First-principles data

[r2SCAN+rVV10] 2H-vanadium ditelluride: softest optical mode frequency at q = 0 (negative if unstable) = 21.55 cm⁻¹